First-principles data

Q: What does r2SCAN give for a near-interface V_Si at SiO₂/4H-SiC(11̄00) (5.6 Å into the 4H-SiC from interface 2, at a site bonded to 4 C) (remark: one site in one model; the same calculation in HSE06 missed its lab check)?
A: The E_t − E_v (-1/-2), 4H-SiC is 2.08 eV and the E_t − E_v (-2/-3), 4H-SiC is 2.48 eV.